Simulation summary

Formula; Symmetry; Functional; Volume [A^3/atom]
Rb₃Ag₂F₉; P-3m1; r²SCAN; 17.2
La₂Ni₃AgGe₄; P-4m2; r²SCAN; 17.9